Calculated properties

Task: estimate the rev-vdW-DF2 result for one copper atom incorporated on the tantalum sublattice of TaSi2 at 1.2 Å below the silicon-terminated (10-12) face (remark: this method missed its lab check on pure metals).
Answer: formation energy of substitutional Cu on the Ta site (referenced to the elemental solids) 1.66 eV and seg. energy (ref. like site at depth 4.2 Å, negative favors this site) -1.66 eV

Q: What does scalar-relativistic r2SCAN give for an isolated neutral B–Ne atom pair (lowest state found, E(AB) − E(A) − E(B)) (remark: not checked against measurements)?
A: The interatomic potential energy U(r) at r = 2 Å is 0.404 eV, the interatomic potential energy U(r) at r = 2.2 Å is 0.198 eV, the interatomic potential energy U(r) at r = 2.4 Å is 0.089 eV and the interatomic potential energy U(r) at r = 2.6 Å is 0.034 eV.